Calculated properties

MgCu₂In (No. 123)
functional: HSE06
cell volume per atom: 16.2 Å³/atom

RuIn₃ (No. 136), [001], [110] shear strain component = +3.6%
functional: PBEsol
minimum optical phonon frequency ω_min at the Γ point (imaginary modes negative): 47.35 1/cm

AgPdH3 (P63/mmc)
functional: MACE-MPA-0 (machine-learned potential)
minimum optical phonon frequency ω_min at the Γ point (imaginary modes negative): -552.4 1/cm

Zn₃HgSSeTe₂ (No. 8)
functional: HSE06
reciprocal of the direction-averaged inverse hole effective mass: 0.223 m0
ΔE_mix vs. I-42m Hg₄SSeTe₂ and I-42m Zn₄SSeTe₂: 3.613 meV/atom